DFT results

[r2SCAN] Ru₃As₂P₄ (space group No. 58): net magnetic moment μ = 0.0 μ_B/atom
[PBE] MnRhGe (space group No. 62): calculated energy gap = 0.0 eV
[r2SCAN] Na3Li4Cu2Br11 (space group P-1): mass per unit volume = 3.54 g/cc, energy relative to competing phases = 43 meV atom⁻¹, atomisation energy per atom = 2.93 eV atom⁻¹
[PBEsol] LiPtAl₂ (space group No. 225), compare: mixture: electronic band gap from the PBE functional revised for solids (PBEsol) = 0.00 eV